Computed values

## AuBiSn2 in P-3m1
WC results
computed band gap: 0.00 eV

## CuAu-ordered AlGaAs2 in P-4m2, -3% biaxial strain in the (110) plane
DFT-PBEsol results
strain energy: 15.81 meV/atom
half-trace of the in-plane stress tensor (compression negative): -3.751 GPa

## GaScB2N4 in Cm, no. 8
DFT-PBEsol results
remark: without LO-TO splitting
top zone-centre optical mode: 972 cm^-1

## GdScTe2 in R-3m, no. 166, uniaxial strain ε = +1.6% along [1-100]
DFT (r2SCAN) results
Fermi velocity averaged over the Fermi surface: 4.592 10⁵ m/s
largest atomic spin magnetic moment: 6.838 Bohr magnetons

## Si4GeC3 in P-43m, no. 215, uniaxial strain ε = +1% along [111]
DFT-PBE results
strain energy: 1.034 meV/atom
uniaxial tensile stress (negative in compression): 2.962 GPa

## Pb2HfSnO6 in Pmm2, no. 25, uniaxial strain ε = +1.6% along [100]
DFT-PBEsol results
atomic volume: 14.0 Å3/atom

## V4CP2 in P-62m, -1.5% uniaxial strain along [11-20]
PET-OMAD-S (machine-learned potential) results
atomic volume: 11.4 Å3/atom

## cubic perovskite KSnI3, under 6 GPa pressure
DFT-PBEsol results
remark: doubtful: the k-mesh, or the interpolation on it, may be too coarse
softest optical mode frequency at q = 0 (negative if unstable): -39.43 cm^-1

## TiZrN2 in P-6m2, +3% biaxial strain in the (10-10) plane, other dimensions held
PET-OMat-S (machine-learned potential) results
strain energy: 33.87 meV/atom
half-trace of the in-plane stress tensor (compression negative): 14.65 GPa

## MnFeGe in P6_3/mmc, no. 194
DFT-PBEsol results
atomic volume: 11.7 Å3/atom

## HfSiC2 in P6_3mc, no. 186, +1.6% (0001) biaxial strain
optB88-vdW results
electron effective mass: 0.34 m_e

## MnFePd3Ni3 in P2/m
MACE-MPA-0 (machine-learned potential) results
K_0: 167 GPa